When MnCr2O4 [Fd-3m] is calculated with r²SCAN+U, the mean Bader charge (Mn) is 1.50 e, the mean Bader charge (Cr) is 1.85 e and the mean Bader charge (O) is -1.30 e.
We ran r²SCAN on YZrPSe [R3m] and found that its mean Bader charge (Y) is 1.64 e, its mean Bader charge (Zr) is 1.73 e, its mean Bader charge (P) is -2.00 e and its mean Bader charge (Se) is -1.37 e.
When Mn8Ge2B3 [Pmmn] is calculated with r²SCAN, the mean Bader charge (Mn) is 0.54 e, the mean Bader charge (Ge) is -0.83 e and the mean Bader charge (B) is -0.88 e.
When La6CoGa3 [P21/c] is calculated with r²SCAN, the mean Bader charge (La) is 1.01 e, the mean Bader charge (Co) is -1.54 e and the mean Bader charge (Ga) is -1.50 e.